At the PET-OMat-S (machine-learned potential) level, ordered In0.5Ga0.5P0.75Sb0.25 (space group Amm2, #38) shows a shear modulus (Hill average) of 30.04 GPa, a Young's modulus (Hill average) of 76.39 GPa, a Poisson's ratio (Hill average) of 0.271, a Vickers hardness (empirical estimate) of 4.536 GPa, a longitudinal speed of sound in a polycrystal of 4.517 km/s and a transverse speed of sound in a polycrystal of 2.530 km/s.
According to PBEsol, SnCuAg (space group I4mm, #107) (at 16 GPa) has a density of states within about 0.2 eV of the Fermi level of 0.237 states/eV per atom and a mean Fermi velocity of 11.00 10⁵ m/s.